MoTe2, freestanding sheet, +1% in-plane biaxial strain | DFT (LDA) | electron affinity 4.04 eV
BiInTe3, sheet | SCAN (remark: doubtful) | electron affinity 4.68 eV
WTe2, freestanding sheet, uniaxial strain ε_yy = -1.6%, y in-plane and ⊥ shortest lattice vector | DFT-PBE | electron affinity 3.62 eV
BN, freestanding sheet | DFT (LDA) | electron affinity 1.47 eV
SnZnSe2, freestanding sheet | DFT-PBEsol (remark: doubtful) | electron affinity 4.09 eV
Zr3Cl4F2, sheet | HSE06@PBE | electron affinity 2.45 eV
ordered Hg0.5Zn0.5Cl2, freestanding sheet, uniaxial strain ε_yy = +1.5%, y in-plane and ⊥ shortest lattice vector | DFT-PBE | electron affinity 5.00 eV
Tl4O3, freestanding sheet | HSE06@PBE | electron affinity 3.50 eV
MgCl2, sheet, on the lattice of MgBr2 | DFT-PBEsol | electron affinity 2.68 eV
WSe2, freestanding sheet, +4% in-plane biaxial strain | DFT-PBEsol | electron affinity 4.08 eV
LaYGeI2, sheet, +0.75% biaxial strain in its plane | DFT-PBE (remark: doubtful) | electron affinity 4.48 eV
Cu2WS4, freestanding sheet, in-plane uniaxial ε = +4%, ⊥ shortest lattice translation, other dimensions kept constant | PW91+U | electron affinity 4.34 eV